{"compound": "Zn₂TiSnN₄", "space_group": "Pmn2₁, No. 31", "method": "HSE06", "calculated E_gap [eV]": 3.10}
{"compound": "K₂AuBi", "space_group": "Cmcm, No. 63", "method": "HSE06", "calculated E_gap [eV]": 1.45}
{"compound": "BaCuGa", "space_group": "P4/nmm, No. 129", "method": "r²SCAN", "calculated E_gap [eV]": 0.00}
{"compound": "NaSr₅Ca₂MnMo₇O₃₂", "space_group": "P4̄, No. 81", "method": "HSE06", "calculated E_gap [eV]": 2.35}
{"compound": "Sr₆Mg₁₃Sb₁₃", "space_group": "P3̄, No. 147", "method": "r²SCAN", "calculated E_gap [eV]": 0.00}
{"compound": "BAs₃N", "space_group": "P1, No. 1", "method": "HSE06", "calculated E_gap [eV]": 1.66}
{"compound": "YThCo₁₀", "space_group": "P6/mmm, No. 191", "method": "r²SCAN", "calculated E_gap [eV]": 0.00}
{"compound": "Ba₂SrH₄(CN₂)", "space_group": "P4/mbm, No. 127", "method": "r²SCAN", "calculated E_gap [eV]": 2.48}